First-principles data

r2SCAN run on rearranged form of bare monoclinic HfO2(001), then modified (added HCl: 0.9 per nm²), recoil ejection of OH from the surface, kick along the outward normal to the group OH as a whole, which has 2 O-Hf bonds to the surface and whose O lies 0.94 Å below the highest atom, 1.06 nm² cell at 0 K (remark: not checked against measurements) finished: frozen-atom removal energy (to take neutral OH far away with every atom frozen) = 6.33 eV
HSE06-D3(BJ)//r2SCAN+rVV10 with a CCSD(T) cluster correction run on α-quartz SiO2(10-10) with 7.6 × 10¹⁴ vicinal silanols cm⁻², etch step (*O)2SiF2 + HF(g) + NH3(g) → (*O)SiF3 + *OH + NH3(g) (HF breaking the Si-O back bond, with NH3 as the proton's relay; once the site has reacted with 1 HF), lateral cell size: 1.31 nm² (remark: r2SCAN+rVV10 missed its lab check on barriers; a better way to the gas may need less; a lower path may exist; a proton is already shared or passed in the adsorbed state) finished: overall barrier (largest rise from any state to a later one, desorption included) = 1.46 eV
HSE06 + one-dimensional multiphonon theory run on alpha-alumina, N interstitial (N_i), M_tot = 2 μ_B at q = +1, M_tot = 1 μ_B at q = 0 (remark: the same atoms are lower as another defect; such values missed their lab check badly, and real capture can be far faster) finished: direct multiphonon capture cross-section at 300 K (hole capture at charge 0) = 1.5e-17 cm², direct multiphonon capture cross-section at 150 K (hole capture at charge 0) = 1.6e-17 cm², direct multiphonon capture cross-section at 450 K (hole capture at charge 0) = 1.7e-17 cm², direct multiphonon capture coefficient at 300 K (hole capture at charge 0) = 1.2e-10 cm³/s, activation energy of the capture cross-section near 300 K (hole capture at charge 0) = 0.00 eV
r2SCAN+rVV10 run on Re3 cluster on Ir(111), lowest-energy isomer identified, without surface reaction (remark: this method missed its lab check) finished: binding energy per atom against isolated adatoms (positive if bound) = 0.78 eV, energy to detach one atom as an isolated adatom = 1.65 eV, energy per atom relative to the bulk metal = 1.63 eV, binding energy per atom against free atoms (positive if bound) = 6.33 eV